Simulation summary

formula; system; functional; remark; result
p(2×2)-reconstructed Si(100) slab (initially adsorbate-free, tilted dimers) with Cl added at a surface density of 6.8 nm⁻²; recoil ejection of Cl from the surface, topmost Cl, bonded to 1 surface Si atom, initial velocity along the outward normal, 1.18 nm² supercell, T = 0 K; r2SCAN molecular dynamics; "this method missed its lab check on differences between elements' cohesive energies; from the kinematics of one elastic head-on hit from behind, so not a sputtering threshold"; "lowest helium ion kinetic energy that can impart the threshold recoil 13.8 eV; lowest neon ion kinetic energy that can impart the threshold recoil 5.43 eV; lowest argon ion kinetic energy that can impart the threshold recoil 5.04 eV; lowest krypton ion kinetic energy that can impart the threshold recoil 6.01 eV; lowest xenon ion kinetic energy that can impart the threshold recoil 7.50 eV; minimum incident electron energy to transfer the threshold recoil energy 75.6 keV"
α-cristobalite SiO2(101) with 4.9 single silanols per nm²; "etch step (*CH2)(*O)2SiF + H2O(g) → (*O)2SiF(OH) + *CH3 (H2O breaking the Si-C back bond; CH2 in place of one of the site's O neighbours), 1.63 nm² cell"; HSE06-D3(BJ)//r2SCAN+rVV10; r2SCAN+rVV10 missed its lab check on barriers; "activation energy Ea, referenced to the adsorbed state 2.56 eV; transition state energy with respect to the separated reactants 1.97 eV; barrier height for the reverse reaction 1.94 eV"
heavily fluorine-doped In2O3 (Ia-3) with 4.17% oxygen-site substitution (1.9×10²¹ cm⁻³); periodically doped with neutral impurities, r2SCAN cell parameters from before doping, excluding SOC; TASK on r2SCAN geometries; not checked against measurements; "band velocity at the Fermi surface normalized to the undoped band's (corrected for the dopant array's band folding) 1; unfolded spectral weight at the Fermi wave vector kF 99 %; F band character at EF 0.9 %; host band weight on the substitution site before doping (at the Fermi surface) 1.9 %"
contact between (111)-oriented fcc Rh and (110)-oriented CsCl-type IrAl; bottom-to-top order, commensurate at 10:5 surface unit cells, ≤2.7% strain, close-packed directions aligned; PBEsol + Landauer transport; "the same calculation in r2SCAN missed its lab check on sharp joins of pure metals; an idealized interface"; "RA product 4.27 fΩ m²; mean electron reflectivity seen from the lower Rh 92.4 %; mean electron reflection probability, upper IrAl side 49.4 %; conductance per area from the Landauer formula 0.1661 ×10¹⁵ S/m²"